First-principles data

formula & theory & work per unit area to separate the interface into two free surfaces [J/m2] & shortest interfacial contact distance [Å] & interfacial dipole [eV] \\
\hline
Ca$_3$SiO(001) with a cubic ZnS(110) overlayer & r2SCAN+rVV10 & 1.44 & 2.21 & 2.28 \\